## K2NiF4-type Ca$_{2}$O$_{4}$Si
PBEsol results
harmonic average of the effective mass of holes over crystal directions: 1.114 m_e